Relaxed structures from a DFT study of Si on Al's site near the interface of amorphous Al2O3 on amorphous SiO2

They can include metastable forms and reference structures, such as a clean host or a free molecule. Learned potentials proposed many of the starting structures, and made any amorphous part.

A periodic cell (Al51O148Si36, charge +2, net moment 1 μB), relaxed in HSE06:
235
Lattice="11 0 0 0 11 0 0 0 24.3453" pbc="T T T"
Al 5.417 1.104 0.033
Al 2.488 2.866 0.01
O 0.923 2.08 0.246
O 3.815 9.022 0.241
Si 7.008 7.503 0.26
O 4.139 2.248 0.38
Si 8.78 5.269 0.385
O 3.069 6.135 0.373
Al 5.9 4.89 0.605
Al 10.5 2.95 0.82
O 2.229 10.829 0.778
Al 0.523 0.518 1.055
O 7.568 4.444 1.154
O 5.986 6.609 1.215
Al 9.848 7.841 1.157
O 8.064 8.363 1.209
O 9.76 1.441 1.345
O 9.45 6.132 1.627
O 1.732 8.285 1.553
Al 3.706 10.27 1.552
O 5.101 0.371 1.726
O 2.579 3.493 1.709
Al 2.358 6.635 1.839
Al 4.158 2.904 2.084
O 5.383 4.113 2.1
O 10.866 3.62 2.435
Al 8.554 1.247 2.571
O 10.459 8.62 2.577
O 1.169 5.659 2.737
O 7.518 10.829 2.714
O 0.542 0.057 2.805
Al 7.456 9.076 2.808
Al 10.276 5.251 2.907
Al 5.38 6.88 2.924
Al 1.202 9.366 2.908
O 7.093 2.28 3.02
Al 1.538 3.873 3.025
Al 7.081 4.165 2.958
O 5.833 8.537 2.993
Al 6.026 0.823 3.179
O 3.614 6.647 3.208
O 3.058 9.98 3.156
O 4.239 2.112 3.693
O 8.704 4.441 3.693
O 6.319 5.679 3.92
O 9.399 1.291 4.103
O 1.586 2.231 4.055
O 8.398 8.377 4.098
Al 0.191 1.104 4.25
O 2.754 4.188 4.334
O 10.192 6.275 4.31
Al 10.214 8.013 4.285
O 0.99 8.555 4.481
Al 3.858 10.406 4.633
Al 3.057 5.87 4.75
O 5.564 10.953 4.665
Si 3.062 2.482 4.862
Al 9.1 5.22 5.297
O 2.95 0.688 5.505
Al 8.903 2.104 5.587
O 3.563 8.932 5.588
O 0.276 10.851 5.566
O 10.747 2.542 5.737
Al 6.196 5.987 5.73
O 4.391 5.778 5.84
Al 7.927 8.21 5.806
Al 1.889 8.36 5.947
Al 6.614 0.017 6.147
O 8.024 6.394 6.065
O 2 6.614 6.102
O 6.132 7.783 6.131
O 8.067 10.022 6.131
O 8.501 3.714 6.169
O 9.891 8.312 6.169
O 7.125 1.688 6.256
O 3.475 2.983 6.395
Al 9.827 10.208 6.524
Al 1.663 0.158 6.614
O 10.376 5.321 6.618
Al 4.765 8.631 6.824
O 9.598 1.119 6.892
O 6.065 4.538 6.883
Al 10.848 3.707 7.082
Al 7.149 3.236 7.16
Al 4.308 4.492 7.186
O 5.64 10.108 7.231
O 1.741 9.515 7.354
O 1.478 4.085 7.606
Al 9.8 6.734 7.594
O 1.346 1.37 7.813
Al 1.761 5.821 7.753
Al 2.501 2.755 8.315
O 3.441 5.647 8.342
O 10.153 10.38 8.272
O 0.427 6.837 8.42
Al 10.614 1.191 8.513
O 10.093 2.964 8.498
O 8.795 8.016 8.497
O 4.053 8.746 8.459
O 4.293 3.283 8.693
O 8.72 5.565 8.71
O 7.295 3.241 8.931
Al 2.49 9.383 9.02
Al 5.748 9.559 8.986
Al 8.958 9.588 9.3
O 7.358 10.3 9.335
Al 8.946 3.938 9.433
Al 7.761 6.9 9.378
O 6.239 7.829 9.55
O 5.098 0.045 9.724
Al 5.707 3.526 9.784
O 1.911 2.707 9.989
O 2.486 10.851 9.977
O 1.694 5.417 10.214
Al 3.59 5.366 10.198
Al 0.652 6.852 10.212
O 1.886 8.184 10.244
O 10.901 0.913 10.284
O 5.465 5.182 10.294
Al 6.697 0.567 10.54
Al 1.639 1.204 10.902
O 8.334 1.161 10.889
O 9.829 4.097 10.923
O 9.521 9.796 10.905
O 5.904 2.335 11.078
O 7.731 6.598 11.096
O 3.98 6.883 11.077
O 10.238 7.18 11.094
Al 4.062 10.802 11.136
Al 5.833 6.903 11.158
Si 9.665 0.337 11.28
Al 1.45 3.921 11.329
Si 2.892 7.974 11.602
O 3.291 4.138 11.663
O 3.642 9.306 11.877
O 5.809 10.876 11.955
O 3.112 0.957 12.095
O 7.614 3.9 12.144
Si 9.008 6.994 12.109
O 0.935 2.316 12.246
Si 9.181 4.229 12.41
Si 6.437 2.922 12.564
O 0.881 4.897 12.671
O 1.93 7.324 12.691
O 5.982 7.746 12.682
O 10.158 0.581 12.79
O 9.237 5.7 13.036
O 8.528 8.184 13.071
O 5.328 3.872 13.253
Si 3.721 4.03 13.261
Si 10.778 1.967 13.377
O 9.705 3.142 13.44
Si 6.101 0.208 13.519
O 6.858 1.659 13.483
Si 1.636 5.965 13.578
Si 3.263 1.105 13.738
Si 7.036 8.351 13.737
O 3.157 2.697 13.998
O 3.101 5.33 13.998
O 6.891 9.954 14.092
O 4.672 0.484 14.207
O 2.148 0.233 14.481
O 0.718 6.445 14.781
O 0.177 1.749 14.908
O 6.944 7.603 15.157
Si 1.079 0.629 15.639
O 0.241 10.361 16.111
Si 0.026 6.496 16.226
O 9.841 5.4 16.394
O 10.421 7.967 16.511
Si 6.861 7.767 16.761
O 1.845 1.272 16.879
O 7.165 9.351 17.094
O 1.186 6.202 17.285
O 5.41 7.274 17.262
Si 10.732 9.353 17.27
O 7.807 6.656 17.45
O 8.136 1.142 17.556
Si 8.838 5.449 17.677
O 1.744 3.681 17.823
O 8.172 3.951 17.866
O 3.235 8.326 17.948
Si 7.952 10.516 17.942
O 9.453 9.96 18.023
Si 1.94 2.144 18.215
Si 1.904 5.209 18.309
O 3.453 5.671 18.303
Si 4.237 7.102 18.324
O 0.801 9.156 18.448
Si 8.081 2.47 18.551
O 3.397 1.932 18.884
O 9.723 5.97 18.937
Si 2.272 9.016 19.038
O 0.869 1.566 19.316
O 7.15 10.583 19.345
O 6.718 2.207 19.416
O 2.83 10.452 19.465
O 9.254 2.46 19.696
O 1.137 5.3 19.742
O 4.723 7.25 19.879
Si 3.456 0.805 20.045
Si 6.491 0.792 20.188
Si 10.66 5.758 20.232
O 2.308 8.043 20.334
O 4.946 0.563 20.493
Si 0.928 1.365 20.933
Si 9.637 3.127 21.128
O 9.821 4.698 21.099
Si 3.657 7.536 21.074
O 2.518 1.315 21.297
O 10.835 6.967 21.264
O 0.288 0.032 21.594
O 7.146 0.723 21.644
O 0.071 2.543 21.61
O 3.389 6.28 22.026
O 4.258 8.752 21.958
O 8.491 2.852 22.238
O 9.831 9.06 22.301
Si 10.928 7.868 22.568
Si 7.917 1.465 22.815
Si 10.324 10.501 22.772
O 1.417 8.429 22.876
O 9.166 0.516 23.182
O 2.511 4.081 23.185
Si 3.473 5.359 23.343
Si 4.851 9.278 23.319
O 5.044 10.843 23.328
O 5.022 4.869 23.527
O 6.237 8.481 23.648
O 7.87 6.326 23.866
O 10.441 7.269 24.003
O 6.998 1.718 24.122
O 9.831 4.215 24.219
Al 1.869 9.21 24.328
O 0.064 10.231 24.251

A periodic cell (Al52O148Si35), relaxed in r2SCAN:
235
Lattice="11 0 0 0 11 0 0 0 24.3453" pbc="T T T"
O 3.58 1.286 0.036
Al 2.029 8.919 0.026
Al 2.46 2.628 0.096
O 3.79 9.349 0.116
O 0.817 1.99 0.283
Si 6.988 7.449 0.262
Si 8.904 5.361 0.427
O 3.127 6.094 0.416
Al 6.041 4.787 0.61
Al 10.466 2.974 0.833
O 1.708 10.479 0.855
Al 0.151 0.446 1.052
Al 9.815 8.033 1.096
O 7.714 4.468 1.203
O 7.96 8.4 1.196
O 9.557 1.534 1.273
O 6.034 6.555 1.273
Al 3.445 10.843 1.276
O 1.725 8.087 1.561
O 5.109 0.492 1.706
O 9.549 6.251 1.653
O 2.773 3.249 1.769
Al 2.397 6.525 1.906
O 5.468 4.133 2.126
O 10.908 3.58 2.436
O 10.446 8.792 2.503
Al 8.518 1.254 2.637
O 7.455 10.873 2.635
Al 1.259 9.53 2.729
O 0.45 0.208 2.825
O 1.274 5.505 2.799
Al 7.41 9.159 2.816
Al 4.116 3.424 2.889
Al 10.39 5.278 2.911
Al 5.443 6.789 2.948
O 3.139 10.058 2.894
Al 7.211 4.167 2.996
O 7.149 2.349 3.051
Al 1.59 3.671 3.075
O 5.715 8.543 3.117
Al 5.91 1.016 3.217
O 3.692 6.65 3.203
O 8.806 4.496 3.706
O 4.582 2.108 3.924
O 6.367 5.648 3.972
O 8.354 8.337 4.016
Al 4.437 9.595 3.973
O 9.358 1.224 4.145
O 1.73 2.194 4.117
O 3.09 4.212 4.135
Al 10.252 8.126 4.218
Al 0.2 1.23 4.338
O 10.264 6.373 4.263
O 1.048 8.673 4.326
O 5.647 10.794 4.533
Al 3.139 5.863 4.746
Al 3.231 2.114 5.179
Al 9.196 5.281 5.276
O 3.706 8.709 5.348
O 10.728 2.692 5.524
O 0.213 10.887 5.597
Al 8.996 2.057 5.654
Al 1.976 8.366 5.746
O 3.038 0.507 5.793
Al 6.238 5.987 5.794
Al 7.967 8.221 5.773
O 4.424 5.804 5.895
O 1.935 6.595 5.877
O 8.023 10.01 6.035
Al 6.606 0.053 6.056
O 7.041 1.761 6.138
O 8.071 6.388 6.069
O 6.173 7.794 6.101
O 9.875 8.358 6.09
O 8.622 3.732 6.267
Al 9.746 10.269 6.543
Al 1.637 0.035 6.622
O 10.458 5.425 6.593
Al 4.797 8.696 6.745
O 3.496 3.018 6.816
O 6.093 4.555 6.944
O 9.357 1.016 7.017
Al 10.664 3.683 6.954
Al 7.181 3.226 7.146
O 5.662 10.158 7.178
O 1.792 9.347 7.252
Al 4.303 4.615 7.352
O 1.289 4.066 7.519
Al 1.497 5.814 7.47
Al 9.732 6.764 7.604
O 1.194 1.257 7.799
Al 2.205 2.698 8.139
O 3.139 5.755 8.216
O 10.19 10.216 8.291
Al 10.468 1.094 8.447
O 0.372 6.874 8.412
O 8.646 7.967 8.437
O 4.116 8.751 8.376
O 10.134 2.926 8.486
O 8.842 5.553 8.738
O 7.41 3.208 8.914
Al 2.526 9.26 8.924
Al 5.787 9.648 8.927
O 4.505 4.004 9.135
Al 8.893 9.519 9.282
O 7.387 10.442 9.254
Al 9.048 3.922 9.415
Al 7.676 6.76 9.427
O 6.269 8.02 9.624
O 5.103 0.148 9.671
O 1.997 2.649 9.91
Al 6.067 3.859 9.908
O 2.478 10.722 9.923
Al 3.413 5.205 9.994
O 10.871 0.865 10.25
O 6.45 5.537 10.19
Al 0.698 6.816 10.165
O 2.059 8.009 10.16
O 1.611 5.307 10.264
Al 6.71 0.684 10.467
Al 1.632 1.121 10.782
O 8.34 1.236 10.918
O 9.403 9.79 10.92
O 9.823 4.109 10.959
O 4.165 6.597 10.955
Al 4.083 10.73 11.048
O 6.014 2.52 11.104
O 8.042 7.112 11.11
Al 6.014 7.089 11.181
Si 9.63 0.331 11.259
O 10.588 7.337 11.333
Al 1.461 3.855 11.361
Si 3.109 7.769 11.457
O 3.936 9.095 11.609
O 3.291 4.072 11.687
O 5.842 10.953 11.902
O 3.059 0.774 12.073
O 0.947 2.261 12.18
Si 9.238 7.2 12.194
O 7.646 4.026 12.373
Si 9.237 4.319 12.462
Si 6.485 2.979 12.64
O 0.931 4.841 12.736
O 2.218 7.232 12.67
O 10.134 0.58 12.777
O 6.13 7.737 12.801
O 9.344 5.806 13.031
Si 10.79 1.96 13.333
O 5.321 3.861 13.33
Si 3.713 3.956 13.272
O 8.724 8.257 13.318
Si 6.133 0.227 13.474
O 6.87 1.684 13.529
O 9.789 3.193 13.456
Si 1.727 5.939 13.569
Si 3.255 0.994 13.702
Si 7.177 8.405 13.832
O 3.149 2.585 13.958
O 3.118 5.221 14.092
O 6.966 10.019 14.087
O 4.681 0.401 14.163
O 2.169 0.134 14.523
O 0.802 6.531 14.74
O 0.212 1.708 14.863
O 6.99 7.751 15.299
Si 1.076 0.591 15.633
Si 0.065 6.506 16.165
O 0.207 10.364 16.178
O 9.854 5.43 16.318
O 10.421 7.955 16.492
O 1.815 1.259 16.884
Si 6.868 7.807 16.897
O 1.191 6.147 17.256
Si 10.712 9.315 17.303
O 5.439 7.194 17.356
O 7.087 9.378 17.386
O 7.859 6.69 17.518
O 8.256 1.129 17.606
Si 8.899 5.473 17.637
O 8.257 3.964 17.807
O 1.542 3.621 17.898
O 3.192 8.146 17.963
O 9.452 9.889 18.121
Si 7.99 10.552 18.122
Si 1.779 2.075 18.255
Si 1.858 5.15 18.317
O 3.442 5.521 18.297
Si 4.226 6.957 18.363
Si 8.057 2.51 18.514
O 0.764 9.012 18.477
O 9.806 5.955 18.894
O 3.219 1.928 18.98
Si 2.248 8.887 19.034
O 6.53 2.289 19.061
O 0.705 1.385 19.302
O 2.812 10.354 19.306
O 7.301 10.817 19.586
O 9.05 2.514 19.832
O 1.161 5.33 19.781
O 4.681 7.111 19.931
Si 3.339 0.685 20.013
Si 6.351 1.044 20.104
Si 10.67 5.785 20.243
O 4.875 0.476 20.333
O 2.299 7.993 20.385
Si 0.778 1.298 20.95
O 9.762 4.771 21.113
Si 3.644 7.477 21.135
Si 9.661 3.187 21.191
O 10.844 7.02 21.238
O 2.353 1.016 21.286
O 0.195 2.716 21.444
O 6.701 1.66 21.527
O 10.873 0.238 21.764
O 4.225 8.774 21.929
O 3.385 6.243 22.135
O 9.666 9.053 22.154
O 8.763 2.83 22.49
Si 10.82 7.958 22.529
Si 7.65 1.701 22.8
Si 9.829 10.517 22.791
O 8.428 0.294 22.91
O 1.286 8.555 22.887
O 5.577 10.749 23.248
O 2.629 3.926 23.333
Si 4.931 9.313 23.253
Si 3.53 5.254 23.425
O 5.093 4.8 23.568
O 6.094 8.228 23.588
O 7.881 6.295 23.882
O 10.32 7.331 23.942
O 6.727 2.091 24.086
Al 5.354 1.062 24.342
O 9.991 4.347 24.251
O 10.328 10.273 24.33

A periodic cell (Al103O296Si71, charge +3), relaxed in HSE06:
470
Lattice="11 11 0 -11 11 0 0 0 24.3453" pbc="T T T"
Al 2.502 2.838 0.043
Al -9.087 9.145 -0.002
Al 2.521 13.87 0.046
Al 5.408 12.045 0.054
Al -5.566 12.081 0.077
Si -3.981 7.469 0.24
O 3.836 8.961 0.223
O 0.964 13.059 0.213
O 0.934 2.051 0.256
Si 7.01 7.47 0.276
O -7.152 8.982 0.259
Si -2.232 5.214 0.365
O 3.091 6.072 0.358
O -6.864 13.203 0.434
O 4.164 13.229 0.423
Si -2.213 16.229 0.405
O 3.071 17.114 0.374
Al -5.098 15.843 0.626
Al 5.893 15.871 0.603
O 2.27 10.783 0.72
Al -0.501 2.912 0.819
O -8.751 10.772 0.786
Al -0.463 13.934 0.791
Al -10.457 11.474 1.027
Al 0.562 11.474 0.958
O -3.441 4.398 1.141
Al -1.147 7.777 1.141
O -5 6.588 1.206
O 5.975 6.572 1.215
O -2.915 8.331 1.176
O 8.056 8.337 1.233
O -3.431 15.41 1.166
Al -1.164 18.798 1.171
O -1.244 1.402 1.335
O -1.207 12.409 1.284
O 1.746 8.224 1.502
Al 3.717 10.21 1.548
O -1.569 6.081 1.603
Al -7.265 10.228 1.58
O -1.524 17.092 1.632
O 1.768 19.232 1.568
O 2.566 3.461 1.745
O 5.142 11.252 1.691
O 2.583 14.519 1.73
Al 2.365 6.578 1.812
O -5.867 11.338 1.766
Al 2.361 17.558 1.867
Al -6.855 13.866 2.144
Al 4.152 13.918 2.122
O -5.611 15.055 2.115
O 5.383 15.127 2.108
O -0.157 3.6 2.427
O -0.119 14.61 2.377
Al 8.525 12.235 2.547
O -0.526 8.508 2.572
Al -2.37 12.263 2.567
O -0.516 19.589 2.564
O 1.142 5.64 2.7
O -3.374 10.801 2.714
O 7.487 10.846 2.745
O 0.524 10.893 2.66
Al -3.516 9.049 2.773
Al 7.428 9.094 2.814
O -10.443 11.012 2.78
O 1.183 16.62 2.804
Al -0.737 5.236 2.898
Al 5.375 6.835 2.931
Al -5.623 6.88 2.918
O -5.155 8.542 2.924
Al 1.206 9.249 2.871
Al -0.701 16.207 2.937
Al 1.226 20.315 2.902
Al 1.504 3.867 3.04
Al -3.935 4.172 2.962
O 5.833 8.487 3.016
O -3.873 13.232 3.027
Al -3.901 15.131 2.989
O 3.053 9.91 3.148
O 7.124 13.292 3.094
Al 1.522 14.765 3.111
O 3.597 6.607 3.196
O -7.944 9.975 3.178
Al -4.864 11.73 3.184
Al 5.912 11.887 3.205
O 3.621 17.632 3.222
O 4.409 12.999 3.609
O -2.303 4.421 3.704
O -2.276 15.433 3.672
O -6.878 13.134 3.759
O -4.676 5.684 3.915
O 1.621 13.078 3.901
O -4.704 16.635 3.919
Al 0.308 11.953 4.039
O -1.429 12.385 4.041
O -2.611 8.355 4.079
O 8.42 8.432 4.098
O 9.431 12.351 4.074
Al 0.186 1.015 4.189
O 1.46 2.267 4.164
O -0.816 6.258 4.3
Al -0.808 8.001 4.312
O -0.81 17.272 4.315
Al -0.789 18.992 4.269
O 2.667 4.202 4.385
O 2.744 15.154 4.377
O 0.968 8.558 4.495
O 0.961 19.586 4.506
Al 3.846 10.337 4.644
Al -7.158 10.457 4.656
O -5.445 10.943 4.657
O 5.559 10.894 4.674
Al 3.038 5.878 4.766
Al 3.014 16.829 4.759
Al 3.111 13.4 4.94
Si -8.015 13.509 4.928
Al -1.945 5.264 5.289
Al -1.869 16.194 5.327
Al 8.688 13.172 5.427
O 0.234 10.916 5.517
O -8.109 11.713 5.535
Al -1.626 13.378 5.489
O -0.145 14.273 5.462
O 3.565 8.856 5.6
O -7.477 8.991 5.622
O -10.779 10.868 5.588
O 2.967 11.565 5.571
Al -4.837 5.993 5.728
Al -4.798 16.97 5.738
O 4.384 5.765 5.826
Al -3.119 8.247 5.785
Al 7.89 8.195 5.778
O 4.371 16.76 5.834
O -0.334 2.442 5.991
Al 1.871 8.371 5.961
O -3.014 17.399 5.969
Al 1.873 19.388 5.967
O -2.547 3.746 6.147
O -3.024 6.418 6.053
O 1.973 6.621 6.107
O -4.922 7.783 6.086
O -3.016 10.06 6.073
O 8.078 10.063 6.109
Al 6.587 11.005 6.139
O -2.647 14.68 6.058
O 2.01 17.661 6.146
O 6.118 7.789 6.161
O -1.176 8.298 6.164
Al -4.475 11.073 6.231
O -1.116 19.313 6.2
O 7.113 12.691 6.281
Al 9.823 10.125 6.494
Al -1.311 10.455 6.47
O -7.615 14.02 6.472
O -0.684 5.372 6.62
Al -9.38 11.182 6.65
Al 1.605 11.175 6.612
O -4.437 12.706 6.604
O 3.518 13.975 6.628
O -1.215 1.52 6.72
O -0.702 16.483 6.712
Al -6.278 8.597 6.84
O -1.551 12.235 6.803
Al 4.754 8.628 6.862
O 6.058 15.569 6.926
Al -0.015 14.932 7.045
O -4.933 15.611 6.971
Al -0.224 3.821 7.196
Al 4.319 4.539 7.216
O 5.641 10.111 7.249
Al -3.902 14.207 7.158
Al 7.137 14.275 7.205
O 1.704 9.527 7.349
O -5.381 10.032 7.251
Al 4.298 15.55 7.251
O -9.335 9.546 7.392
Al -1.216 6.85 7.549
O 1.422 4.142 7.652
O 1.267 12.476 7.715
O 1.565 15.254 7.667
Al -1.166 17.867 7.67
O 1.325 1.408 7.842
Al 1.757 5.869 7.77
Al 1.85 16.966 7.863
O -0.868 10.46 8.191
O 9.967 10.645 8.183
Al 2.503 2.812 8.309
O 3.436 5.725 8.336
Al 2.518 13.815 8.252
O 0.407 6.876 8.415
Al -0.497 12.319 8.363
O -0.882 14.125 8.382
O 3.548 16.836 8.364
O -2.219 8.065 8.508
O -6.999 8.746 8.477
O 4.024 8.807 8.487
O 0.465 17.968 8.48
O -2.205 19.164 8.518
Al -0.361 1.31 8.576
O -0.945 3.039 8.594
O -2.305 5.611 8.729
O -2.28 16.726 8.732
O -6.738 14.392 8.755
O -3.666 14.352 8.943
O 4.259 14.516 8.899
Al 2.44 9.414 9.01
Al -5.269 9.567 8.991
Al 5.699 9.643 9.011
O 7.282 14.268 8.975
Al -8.531 9.403 9.051
Al -2.041 9.666 9.232
Al 8.897 9.741 9.289
O -3.661 10.332 9.322
Al -2.036 15.064 9.348
Al -3.237 6.96 9.408
O 7.299 10.408 9.36
Al -3.245 18.034 9.394
Al -2.104 4.021 9.505
O -4.771 7.864 9.583
O 6.219 7.925 9.574
O -5.929 11.046 9.733
O 5.056 11.156 9.725
Al -5.248 14.601 9.776
O 2.431 10.89 9.947
O 1.914 13.746 9.937
Al 5.732 14.608 9.879
O 1.895 2.739 9.991
O -8.534 10.874 10.007
O 1.691 5.447 10.205
Al 3.604 5.389 10.183
Al 0.639 6.881 10.205
O 1.864 8.213 10.246
O -0.167 12.029 10.175
Al 3.667 16.377 10.176
O 1.745 16.472 10.176
O -0.095 0.959 10.314
O -5.525 16.247 10.311
Al 0.673 17.895 10.273
O 1.895 19.229 10.31
O 5.555 16.258 10.397
Al -4.325 11.598 10.514
Al 6.663 11.656 10.574
O -1.451 9.853 10.831
Al 1.572 12.256 10.821
O 9.521 9.868 10.876
Al -9.346 12.242 10.922
O -2.707 12.197 10.883
O 8.323 12.22 10.918
O -1.197 15.174 10.87
O -1.245 4.154 10.995
O -3.238 6.67 11.131
O 3.964 6.914 11.072
O -0.731 7.221 11.139
Al 4.01 10.858 11.111
O -5.109 13.38 11.06
O -3.273 17.692 11.103
O 3.994 17.901 11.119
O -0.747 18.248 11.136
Al 5.819 6.946 11.163
Al -5.15 6.953 11.201
Al -6.937 10.819 11.158
Si -1.347 11.4 11.199
O 5.928 13.398 11.152
Al 1.469 3.961 11.335
Si 9.654 11.399 11.302
Al 1.485 14.958 11.277
Si 2.882 8.01 11.592
Si 2.916 18.998 11.644
O 3.292 4.172 11.669
O 3.306 15.161 11.675
O 3.637 9.346 11.838
O -7.345 9.337 11.929
O -5.188 10.918 11.96
O 5.782 10.913 11.958
Si -1.969 7.059 12.143
O -7.874 12 12.102
O 3.062 11.995 12.067
O -3.406 14.959 12.127
Si -1.997 18.049 12.121
O 0.918 13.37 12.189
O 0.94 2.355 12.264
O -3.406 3.958 12.323
Si -1.834 15.278 12.359
Si -1.832 4.294 12.502
Si -4.564 13.959 12.542
O 0.879 15.956 12.595
O 0.89 4.946 12.664
O 1.949 7.377 12.716
O -4.998 7.804 12.719
O 5.957 7.757 12.707
O -0.827 11.618 12.708
Si 6.423 13.949 12.665
O 1.947 18.363 12.738
O 10.143 11.637 12.811
O -1.778 16.737 13.023
O -1.754 5.778 13.096
O -2.446 8.261 13.094
O -2.487 19.233 13.089
Si 3.724 4.062 13.265
Si -0.236 13.004 13.316
O -5.674 14.893 13.257
O 5.284 14.862 13.346
Si 3.681 15.033 13.282
Si -0.21 2.012 13.403
O -1.301 14.184 13.381
O -1.253 3.209 13.508
Si 6.051 11.217 13.53
Si -4.884 11.26 13.517
O -4.128 12.708 13.47
O 6.833 12.656 13.544
Si 1.647 6.007 13.577
Si 1.615 16.981 13.565
Si -7.722 12.144 13.744
Si 3.204 12.115 13.707
Si -3.939 8.413 13.761
Si 7.014 8.366 13.752
O 3.107 5.363 14.004
O -7.851 13.734 14.009
O 3.084 13.7 13.997
O 3.055 16.325 14.025
O -4.099 10.014 14.118
O 6.828 9.961 14.118
O -6.309 11.541 14.216
O 4.612 11.5 14.192
O 2.094 11.222 14.437
O -8.831 11.247 14.471
O 0.724 6.462 14.787
O 0.666 17.415 14.762
O 0.193 1.747 14.928
O 0.137 12.756 14.854
O -4.026 7.648 15.175
O 6.955 7.602 15.166
Si -9.906 11.609 15.631
Si 1.032 11.636 15.593
O 0.208 10.369 16.098
O 0.265 21.323 16.077
Si 0.013 6.497 16.22
Si 0.004 17.476 16.217
O -1.171 5.398 16.383
O -1.172 16.377 16.414
O -0.602 7.965 16.502
O -0.605 18.947 16.494
Si -4.135 7.774 16.778
Si 6.857 7.755 16.768
O 1.81 12.286 16.824
O -9.151 12.224 16.891
O 7.147 9.339 17.116
O -3.842 9.352 17.142
O 5.406 7.24 17.246
Si -0.269 20.333 17.241
O 1.165 6.197 17.291
O -5.591 7.278 17.263
Si -0.276 9.35 17.258
O 1.181 17.2 17.267
O -3.202 6.646 17.459
O 8.117 12.136 17.541
O -3.196 17.652 17.468
O -2.877 12.138 17.566
Si -2.166 5.439 17.672
Si -2.168 16.442 17.699
O 1.741 3.66 17.76
O 1.765 14.683 17.788
O -2.827 3.939 17.867
O -7.764 8.336 17.949
O 3.235 8.29 17.93
Si 7.953 10.511 17.936
O -2.838 14.947 17.897
O -1.538 9.962 18.034
O 9.459 9.969 17.98
Si -3.039 10.517 17.97
Si 1.935 2.135 18.2
Si 1.934 13.14 18.168
Si 1.892 5.178 18.282
O 3.442 5.638 18.281
Si -6.765 7.109 18.325
Si 4.234 7.064 18.307
Si 1.904 16.207 18.289
O 3.449 16.681 18.297
O 0.8 9.119 18.423
O 0.783 20.116 18.43
Si 8.067 13.456 18.547
Si -2.938 13.461 18.567
O 3.392 12.894 18.827
O -1.273 5.956 18.927
O -7.61 12.934 18.879
Si -8.748 9.008 19.032
Si 2.269 8.976 19.019
O -1.279 16.973 18.951
O 0.859 1.591 19.311
O 0.858 12.579 19.27
O 2.811 10.421 19.427
O -8.23 10.461 19.448
O -3.805 10.591 19.394
O 7.19 10.581 19.36
O -4.312 13.201 19.415
O 6.698 13.196 19.404
O -1.77 2.421 19.702
O 1.127 5.223 19.719
O -1.771 13.424 19.716
O 1.133 16.274 19.721
O 4.727 7.204 19.86
O -6.282 7.256 19.882
Si -7.563 11.796 20.029
Si 3.446 11.773 19.995
Si -0.34 5.707 20.218
Si -4.529 11.789 20.197
Si 6.483 11.779 20.18
Si -0.336 16.731 20.237
O 2.322 8.005 20.317
O 2.304 19.043 20.332
O -6.074 11.501 20.444
O 4.936 11.513 20.433
Si 0.923 1.366 20.925
Si 0.922 12.349 20.884
Si -1.387 3.094 21.131
O -1.213 4.665 21.074
Si -7.35 7.536 21.08
Si 3.669 7.49 21.064
Si -1.364 14.096 21.139
O -1.186 15.666 21.087
O 2.511 12.287 21.244
O -0.125 6.896 21.26
O -8.486 12.315 21.286
O -0.133 17.916 21.29
O 0.26 11.006 21.499
O 0.054 2.528 21.615
O -10.711 11.022 21.565
O 0.081 13.52 21.593
O 7.095 11.729 21.652
O -3.941 11.766 21.677
O 4.283 8.699 21.946
O 3.412 6.223 22.009
O -6.75 8.752 21.968
O 3.387 17.273 22.025
O -2.526 2.822 22.248
O -1.134 9 22.239
O -2.488 13.814 22.265
O -1.134 20.032 22.264
Si -0.042 7.816 22.55
Si -0.048 18.843 22.577
Si -0.673 10.456 22.695
Si 10.334 10.477 22.746
O 1.452 8.362 22.848
Si -3.087 12.435 22.833
Si 7.901 12.431 22.823
O 1.446 19.393 22.882
O -1.862 11.43 23.116
O 9.154 11.472 23.143
O 2.542 4.02 23.183
O 2.538 15.055 23.184
Si 3.503 5.302 23.329
Si 4.871 9.243 23.308
Si -6.132 9.258 23.329
O 5.036 10.813 23.301
Si 3.48 16.347 23.342
O -5.945 10.824 23.365
O -5.95 15.814 23.526
O 5.034 15.868 23.513
O -4.746 8.449 23.621
O 6.259 8.454 23.649
O -3.128 6.284 23.846
O -3.112 17.304 23.889
O -0.543 7.235 23.984
O -0.547 18.274 24.013
O 0.106 10.209 24.148
O 7 12.66 24.146
O -1.172 4.167 24.203
O -3.978 12.679 24.161
O -1.172 15.188 24.196
O 0.077 21.217 24.217
Al 1.91 9.165 24.285
